* Ag2In2Sn (P4/mbm), (100) surface, 16.4 Å film: GGA-PBEsol work function 4.18 eV
* HfPd$_2$Cu (I4/mmm, no. 139), (100) surface plane, 9.8 Å thick film: vdW-DF3-opt1 work function 4.53 eV
* Ba$_3$Al$_2$Sn$_2$, (100) film, thickness ≈ 11 Å, Cd substituted for the outermost Al: rev-vdW-DF2 work function 3.21 eV
* Nb$_2$B$_3$ (Cmcm, no. 63), (001) surface plane, 7.8 Å thick film: r²SCAN+SOC work function 4.11 eV
* Ca$_2$LaZn$_2$Ga$_2$ (R$\bar{3}$m, no. 166), (11$\bar{2}$0) surface plane, 8.8 Å thick film: r²SCAN work function 3.42 eV
* ZrTi2WN2 (Amm2), (010) surface, 13.8 Å film: LDA work function 3.12 eV
* Ba$_9$Ga$_4$ (I4/m, no. 87), (001) surface plane, 8.4 Å thick film: GGA-PBEsol work function 2.46 eV
* MoNi8 (I4/mmm), (100) surface, 3.7 Å film: PBEsol+SOC work function 4.78 eV
* AuAg$_4$In (Cmmm, no. 65), (100) surface plane, 8.2 Å thick film: LDA work function 4.79 eV
* Sr$_3$Pd$_2$Sn$_3$ (C2/m, no. 12), (010) surface plane, 11.7 Å thick film: GGA-PBEsol work function 3.64 eV
* Ti$_2$NbSb, (110) film, approximately 10 Å thick, indexed in the unit cell of the ordered structure: GGA-PBEsol work function 4.32 eV
* Ba3Pd7In2, (100) film, about 14 Å thick (on the ordered crystal's own axes), with Al for the outermost In: HSE (remark: doubtful: a label or description may not fit the structure that was computed) work function 3.29 eV
* HfPd3, (0001) film, about 12 Å thick: GGA-PBEsol work function 5.01 eV
* Pd$_2$CuIn (P3m1, no. 156), (11$\bar{2}$0) surface plane, 8.7 Å thick film: SCAN+rVV10 work function 4.37 eV
* purple plague (AuAl2) (Fm-3m), (311) surface, 9.1 Å film: vdW-DF2 work function 4.83 eV
* Cu$_2$NiO$_3$ (Pmmn, no. 59), (010) surface plane, 4.7 Å thick film: LDA (remark: not the ground state) work function 4.99 eV
* V$_{10}$Mo (C2/m, no. 12), (100) surface plane, 15.9 Å thick film: GGA-PBEsol work function 3.73 eV
* Ca$_4$Zn$_3$In (I4/mmm, no. 139), (100) surface plane, 13.0 Å thick film: GGA-PBEsol work function 3.20 eV
* BaPdSi (P213), (001) surface, 13.3 Å film: MS-B86bl work function 2.69 eV
* SrScHfPt$_2$, (100) film, thickness t ≈ 9 Å: GGA-PBEsol work function 3.48 eV
* MgSc$_2$O (R3m, no. 160), (11$\bar{2}$0) surface plane, 8.0 Å thick film: v2-sregTM work function 3.36 eV
* Ta3WMn2 (P4/mmm), (101) surface, 11.7 Å film: LDA work function 3.83 eV
* NiAlGe (F$\bar{4}$3m, no. 216), (110) surface plane, 7.9 Å thick film: GGA-PBEsol work function 4.80 eV
* Fe$_3$Pt (I4/mmm, no. 139), (100) surface plane, 9.1 Å thick film: HISS (remark: doubtful: the run may have ended in a false, metastable or unconverged electronic or spin state) work function 4.21 eV